DFT results

We ran r2SCAN on monoclinic Sn₃CoLi₁₀O₁₂ [C2] and found that its net magnetic moment μ is 0.1 μ_B/atom.
We ran PBEsol on rhombohedral SnFe₂PbO₆ [R3] (under +2.25% shear between [11̄00] and [112̄0]) and found that its net magnetic moment μ is 0.0 μ_B/atom.
We ran PBE on Fe7Co [C2/m] (+1.5% uniaxial strain along [001]) and found that its net magnetic moment μ is 2.3 μ_B/atom.
When ZrFe6Ge6 [P6/mmm] is calculated with LDA, the net magnetic moment μ is 0.8 μ_B/atom.